Relaxed structures from a DFT study of CHOH adsorbed on Mo(321) precovered with 6.3 Br per nm²

They can include metastable forms and reference structures, such as a clean host or a free molecule. Learned potentials proposed many of the starting structures, and made any amorphous part.

A slab (Br7CH2Mo66O), relaxed in rev-vdW-DF2 with the first 30 atoms held:
77
Lattice="9.9571 0 0 -1.9914 11.1768 0 0 0 25" pbc="T T F"
Mo 0 0 6
Mo 7.966 1.863 6
Mo 5.974 3.726 6
Mo 3.983 5.588 6
Mo 1.991 7.451 6
Mo 0 9.314 6
Mo 2.987 0.532 6.841
Mo 0.996 2.395 6.841
Mo 8.961 4.258 6.841
Mo 6.97 6.121 6.841
Mo 4.978 7.983 6.841
Mo 2.987 9.846 6.841
Mo 5.974 1.065 7.683
Mo 3.983 2.927 7.683
Mo 1.991 4.79 7.683
Mo 0 6.653 7.683
Mo 7.966 8.516 7.683
Mo 5.974 10.379 7.683
Mo 8.961 1.597 8.525
Mo 6.97 3.46 8.525
Mo 4.978 5.322 8.525
Mo 2.987 7.185 8.525
Mo 0.996 9.048 8.525
Mo -0.996 10.911 8.525
Mo 3.983 0.266 9.366
Mo 1.991 2.129 9.366
Mo 0 3.992 9.366
Mo 7.966 5.854 9.366
Mo 5.974 7.717 9.366
Mo 3.983 9.58 9.366
Mo 6.995 0.787 10.198
Mo 4.997 2.66 10.192
Mo 2.993 4.525 10.225
Mo 1.01 6.389 10.206
Mo -0.974 8.252 10.229
Mo 6.988 10.111 10.223
Mo 8.001 3.163 11.041
Mo 0.039 1.33 11.078
Mo 6.007 5.053 11.053
Mo 4.014 6.906 11.073
Mo 2.041 8.764 11.07
Mo 0.046 10.631 11.067
Mo 3.016 1.85 11.891
Mo 0.992 3.748 11.87
Mo -0.975 5.561 11.923
Mo 7 7.441 11.85
Mo 5.011 9.278 11.927
Mo 3.048 11.171 11.861
Mo 5.959 2.384 12.683
Mo 3.987 4.195 12.694
Mo 0.02 7.936 12.723
Mo 7.992 0.52 12.763
Mo 1.992 6.071 12.795
Mo 8.014 9.774 12.79
Mo 1.069 1.18 13.477
Mo 6.968 4.754 13.464
Mo 2.969 8.665 13.494
Mo 1.047 10.348 13.5
Mo 4.976 6.622 13.589
Mo 8.923 2.859 13.66
Mo 4.033 1.561 14.234
Mo 1.944 3.412 14.338
Mo -0.003 5.346 14.287
Mo 7.833 7.162 14.318
Mo 6.001 8.914 14.291
Mo 4.109 11.092 14.352
C 8.009 1.224 14.873
H 6.502 2.436 15.343
Br 2.906 6.789 15.282
Br -0.891 10.539 15.338
H 8.659 0.686 15.576
O 6.846 1.571 15.698
Br 6.207 5.541 15.853
Br -0.069 3.478 16.154
Br -0.437 7.049 16.298
Br 3.512 2.804 16.407
Br 4.99 9.672 16.522

A slab (Br7CH2Mo66O), relaxed in rev-vdW-DF2 with the first 30 atoms held:
77
Lattice="9.9571 0 0 -1.9914 11.1768 0 0 0 25" pbc="T T F"
Mo 0 0 6
Mo 7.966 1.863 6
Mo 5.974 3.726 6
Mo 3.983 5.588 6
Mo 1.991 7.451 6
Mo 0 9.314 6
Mo 2.987 0.532 6.841
Mo 0.996 2.395 6.841
Mo 8.961 4.258 6.841
Mo 6.97 6.121 6.841
Mo 4.978 7.983 6.841
Mo 2.987 9.846 6.841
Mo 5.974 1.065 7.683
Mo 3.983 2.927 7.683
Mo 1.991 4.79 7.683
Mo 0 6.653 7.683
Mo 7.966 8.516 7.683
Mo 5.974 10.379 7.683
Mo 8.961 1.597 8.525
Mo 6.97 3.46 8.525
Mo 4.978 5.322 8.525
Mo 2.987 7.185 8.525
Mo 0.996 9.048 8.525
Mo -0.996 10.911 8.525
Mo 3.983 0.266 9.366
Mo 1.991 2.129 9.366
Mo 0 3.992 9.366
Mo 7.966 5.854 9.366
Mo 5.974 7.717 9.366
Mo 3.983 9.58 9.366
Mo 6.996 0.782 10.209
Mo 5.001 2.647 10.201
Mo 3 4.518 10.224
Mo 1.014 6.398 10.206
Mo -0.974 8.254 10.219
Mo 6.981 10.111 10.213
Mo 6.013 5.035 11.044
Mo 4.011 6.912 11.034
Mo 0.036 10.644 11.049
Mo 0.04 1.331 11.079
Mo 8 3.169 11.051
Mo 2.043 8.768 11.085
Mo 6.986 7.441 11.844
Mo 3.017 1.852 11.897
Mo 1.001 3.753 11.865
Mo -0.98 5.565 11.917
Mo 5 9.306 11.937
Mo 3.038 11.139 11.924
Mo 5.944 2.369 12.7
Mo 3.994 4.229 12.704
Mo 0.025 7.94 12.714
Mo 8.001 0.543 12.772
Mo 1.999 6.093 12.769
Mo 8.008 9.779 12.775
Mo 1.076 1.197 13.47
Mo 6.956 4.772 13.482
Mo 4.986 6.679 13.491
Mo 3.023 8.484 13.501
Mo 0.981 10.351 13.513
Mo 8.916 2.904 13.641
Mo 4.014 1.606 14.232
Mo 1.969 3.447 14.345
Mo 0.033 5.386 14.283
Mo 7.882 7.135 14.314
Mo 6.031 8.928 14.288
Mo 4.227 11.108 14.463
C 7.959 1.317 14.886
H 6.421 2.506 15.339
Br -1.084 10.567 15.302
H 8.638 0.823 15.592
O 6.817 1.675 15.727
Br 2.25 9.602 15.734
Br 6.014 5.677 15.802
Br -0.043 3.5 16.135
Br -0.426 7.022 16.326
Br 3.515 2.83 16.424
Br 5.478 9.761 16.61

A slab (Br7CH2Mo66O), relaxed in rev-vdW-DF2 with the first 30 atoms held:
77
Lattice="9.9571 0 0 -1.9914 11.1768 0 0 0 25" pbc="T T F"
Mo 0 0 6
Mo 7.966 1.863 6
Mo 5.974 3.726 6
Mo 3.983 5.588 6
Mo 1.991 7.451 6
Mo 0 9.314 6
Mo 2.987 0.532 6.841
Mo 0.996 2.395 6.841
Mo 8.961 4.258 6.841
Mo 6.97 6.121 6.841
Mo 4.978 7.983 6.841
Mo 2.987 9.846 6.841
Mo 5.974 1.065 7.683
Mo 3.983 2.927 7.683
Mo 1.991 4.79 7.683
Mo 0 6.653 7.683
Mo 7.966 8.516 7.683
Mo 5.974 10.379 7.683
Mo 8.961 1.597 8.525
Mo 6.97 3.46 8.525
Mo 4.978 5.322 8.525
Mo 2.987 7.185 8.525
Mo 0.996 9.048 8.525
Mo -0.996 10.911 8.525
Mo 3.983 0.266 9.366
Mo 1.991 2.129 9.366
Mo 0 3.992 9.366
Mo 7.966 5.854 9.366
Mo 5.974 7.717 9.366
Mo 3.983 9.58 9.366
Mo 6.996 0.808 10.229
Mo 5.007 2.661 10.216
Mo 3.003 4.515 10.224
Mo 1.009 6.395 10.201
Mo -0.988 8.267 10.223
Mo 6.986 10.118 10.209
Mo 4 6.893 11.024
Mo 0.052 1.316 11.069
Mo 8.014 3.192 11.074
Mo 6.01 5.036 11.056
Mo 2.017 8.767 11.062
Mo 0.029 10.636 11.076
Mo 6.954 7.465 11.84
Mo 3.016 11.166 11.84
Mo 3.031 1.835 11.912
Mo 1.016 3.754 11.864
Mo -0.99 5.597 11.891
Mo 4.99 9.308 11.906
Mo 7.992 0.499 12.726
Mo 3.991 4.218 12.746
Mo -0.007 7.91 12.703
Mo 6.018 2.327 12.79
Mo 1.982 6.072 12.764
Mo 7.953 9.782 12.808
Mo 1.005 1.233 13.493
Mo 9.022 2.938 13.497
Mo 7.002 4.909 13.479
Mo 4.973 6.647 13.483
Mo 2.98 8.49 13.453
Mo 1 10.357 13.571
Mo 4.061 1.476 14.286
Mo 0.045 5.368 14.345
Mo 7.856 7.146 14.34
Mo 5.939 9.032 14.294
Mo 3.891 10.879 14.308
Mo 2.088 3.463 14.407
Br -1.05 10.563 15.28
Br 7.106 3.109 15.355
H 2.803 6.044 15.747
Br 2.228 9.307 15.837
C 1.421 4.712 15.955
Br 5.668 7.025 16.058
Br 5.558 10.703 16.312
Br -0.674 6.837 16.419
Br 3.393 2.461 16.511
O 2.277 5.653 16.486
H 0.826 4.291 16.786

A slab (Br7CH2Mo66O), relaxed in rev-vdW-DF2 with the first 30 atoms held:
77
Lattice="9.9571 0 0 -1.9914 11.1768 0 0 0 25" pbc="T T F"
Mo 0 0 6
Mo 7.966 1.863 6
Mo 5.974 3.726 6
Mo 3.983 5.588 6
Mo 1.991 7.451 6
Mo 0 9.314 6
Mo 2.987 0.532 6.841
Mo 0.996 2.395 6.841
Mo 8.961 4.258 6.841
Mo 6.97 6.121 6.841
Mo 4.978 7.983 6.841
Mo 2.987 9.846 6.841
Mo 5.974 1.065 7.683
Mo 3.983 2.927 7.683
Mo 1.991 4.79 7.683
Mo 0 6.653 7.683
Mo 7.966 8.516 7.683
Mo 5.974 10.379 7.683
Mo 8.961 1.597 8.525
Mo 6.97 3.46 8.525
Mo 4.978 5.322 8.525
Mo 2.987 7.185 8.525
Mo 0.996 9.048 8.525
Mo -0.996 10.911 8.525
Mo 3.983 0.266 9.366
Mo 1.991 2.129 9.366
Mo 0 3.992 9.366
Mo 7.966 5.854 9.366
Mo 5.974 7.717 9.366
Mo 3.983 9.58 9.366
Mo 6.986 0.811 10.225
Mo 4.995 2.665 10.218
Mo 3.008 4.531 10.239
Mo 1.023 6.367 10.19
Mo -0.982 8.249 10.187
Mo 6.981 10.11 10.183
Mo 2.05 8.751 11.024
Mo 0.03 10.632 11.019
Mo 0.05 1.306 11.066
Mo 7.991 3.185 11.078
Mo 6.018 5.033 11.116
Mo 4.036 6.907 11.063
Mo 4.974 0.006 11.857
Mo 2.992 1.855 11.914
Mo 1.008 3.719 11.898
Mo -0.985 5.58 11.883
Mo 7.02 7.444 11.922
Mo 5.017 9.305 11.901
Mo 7.961 0.479 12.708
Mo 3.982 4.195 12.745
Mo 0.113 7.973 12.656
Mo 8.014 9.832 12.721
Mo 5.939 2.337 12.82
Mo 2.016 6.052 12.782
Mo 8.969 2.894 13.442
Mo 1.056 10.374 13.44
Mo 0.956 1.043 13.521
Mo 3.023 8.605 13.46
Mo 6.992 4.865 13.588
Mo 4.938 6.646 13.55
Mo 3.913 1.575 14.312
Mo -0.039 5.442 14.299
Mo 8.232 7.248 14.276
Mo 5.99 9.161 14.297
Mo 1.915 3.352 14.374
Mo 3.975 10.807 14.381
C 7.931 10.083 14.859
Br 7.091 2.83 15.303
Br 2.818 6.835 15.322
O -1.322 9.02 15.648
H -0.351 9.202 15.649
H 7.741 10.931 15.55
Br 6.318 6.293 15.886
Br 1.668 10.746 16.052
Br 3.684 3.182 16.335
Br 0.413 4.207 16.491
Br 5.136 10.12 16.596

A slab (Br7CH2Mo66O), relaxed in rev-vdW-DF2 with the first 30 atoms held:
77
Lattice="9.9571 0 0 -1.9914 11.1768 0 0 0 25" pbc="T T F"
Mo 0 0 6
Mo 7.966 1.863 6
Mo 5.974 3.726 6
Mo 3.983 5.588 6
Mo 1.991 7.451 6
Mo 0 9.314 6
Mo 2.987 0.532 6.841
Mo 0.996 2.395 6.841
Mo 8.961 4.258 6.841
Mo 6.97 6.121 6.841
Mo 4.978 7.983 6.841
Mo 2.987 9.846 6.841
Mo 5.974 1.065 7.683
Mo 3.983 2.927 7.683
Mo 1.991 4.79 7.683
Mo 0 6.653 7.683
Mo 7.966 8.516 7.683
Mo 5.974 10.379 7.683
Mo 8.961 1.597 8.525
Mo 6.97 3.46 8.525
Mo 4.978 5.322 8.525
Mo 2.987 7.185 8.525
Mo 0.996 9.048 8.525
Mo -0.996 10.911 8.525
Mo 3.983 0.266 9.366
Mo 1.991 2.129 9.366
Mo 0 3.992 9.366
Mo 7.966 5.854 9.366
Mo 5.974 7.717 9.366
Mo 3.983 9.58 9.366
Mo 6.994 0.798 10.184
Mo 4.996 2.661 10.202
Mo 2.996 4.524 10.21
Mo 1.012 6.398 10.21
Mo -0.97 8.249 10.246
Mo 6.996 10.104 10.205
Mo 6.011 5.049 11.018
Mo 0.034 1.325 11.075
Mo 8.006 3.17 11.078
Mo 4.016 6.909 11.063
Mo 2.039 8.764 11.099
Mo 0.045 10.619 11.072
Mo 3 1.845 11.896
Mo 0.997 3.755 11.852
Mo -0.972 5.558 11.92
Mo 7.01 7.448 11.874
Mo 4.999 9.298 11.872
Mo 3.044 11.145 11.889
Mo 8.007 0.524 12.702
Mo 5.939 2.382 12.671
Mo 3.999 4.195 12.716
Mo 2.043 6.096 12.764
Mo 0.027 7.888 12.772
Mo 7.999 9.767 12.815
Mo 5.044 6.634 13.432
Mo 1.035 1.234 13.476
Mo 6.965 4.843 13.486
Mo 1.011 10.341 13.535
Mo 2.991 8.579 13.578
Mo 8.879 2.8 13.674
Mo 3.976 1.623 14.215
Mo 1.943 3.497 14.32
Mo 0.006 5.204 14.273
Mo 5.991 9.009 14.272
Mo 4.114 11.013 14.281
Mo 7.859 7.181 14.387
C 7.969 1.081 14.885
Br 3.213 6.497 15.28
Br -1.003 10.596 15.297
H 6.413 2.227 15.44
H 8.634 0.561 15.589
O 6.776 1.345 15.714
Br 8.059 4.156 15.904
Br 2.412 9.85 15.928
Br -0.049 7.14 16.072
Br 3.234 2.738 16.464
Br 6.532 8.046 16.588

A slab (Br7Mo66), relaxed in rev-vdW-DF2 with the first 30 atoms held:
73
Lattice="9.9571 0 0 -1.9914 11.1768 0 0 0 25" pbc="T T F"
Mo 0 0 6
Mo 7.966 1.863 6
Mo 5.974 3.726 6
Mo 3.983 5.588 6
Mo 1.991 7.451 6
Mo 0 9.314 6
Mo 2.987 0.532 6.841
Mo 0.996 2.395 6.841
Mo 8.961 4.258 6.841
Mo 6.97 6.121 6.841
Mo 4.978 7.983 6.841
Mo 2.987 9.846 6.841
Mo 5.974 1.065 7.683
Mo 3.983 2.927 7.683
Mo 1.991 4.79 7.683
Mo 0 6.653 7.683
Mo 7.966 8.516 7.683
Mo 5.974 10.379 7.683
Mo 8.961 1.597 8.525
Mo 6.97 3.46 8.525
Mo 4.978 5.322 8.525
Mo 2.987 7.185 8.525
Mo 0.996 9.048 8.525
Mo -0.996 10.911 8.525
Mo 3.983 0.266 9.366
Mo 1.991 2.129 9.366
Mo 0 3.992 9.366
Mo 7.966 5.854 9.366
Mo 5.974 7.717 9.366
Mo 3.983 9.58 9.366
Mo 6.992 0.794 10.216
Mo 4.998 2.673 10.201
Mo 2.998 4.534 10.226
Mo 1.012 6.387 10.212
Mo -0.972 8.254 10.234
Mo 6.995 10.109 10.215
Mo 7.993 3.177 11.029
Mo 0.044 1.315 11.061
Mo 6.006 5.046 11.067
Mo 4.012 6.907 11.078
Mo 2.038 8.762 11.067
Mo 0.043 10.634 11.072
Mo 5.008 0.013 11.82
Mo 3.016 1.852 11.906
Mo 0.993 3.738 11.856
Mo -0.978 5.579 11.92
Mo 6.992 7.447 11.863
Mo 5.015 9.291 11.923
Mo 7.975 0.511 12.729
Mo 3.991 4.191 12.714
Mo 0.017 7.936 12.734
Mo 5.993 2.354 12.756
Mo 1.988 6.056 12.805
Mo 7.989 9.786 12.788
Mo 1.02 1.185 13.486
Mo 8.975 2.927 13.494
Mo 6.974 4.774 13.46
Mo 2.983 8.683 13.493
Mo 1.028 10.367 13.493
Mo 4.978 6.631 13.582
Mo 4.088 1.526 14.271
Mo 1.934 3.412 14.341
Mo 0.007 5.282 14.309
Mo 7.839 7.179 14.315
Mo 6.021 8.983 14.297
Mo 3.999 10.967 14.325
Br 2.925 6.837 15.29
Br -0.898 10.539 15.343
Br 6.197 5.569 15.842
Br -0.242 3.269 16.077
Br -0.429 6.957 16.307
Br 3.463 2.783 16.413
Br 5.215 10.204 16.477
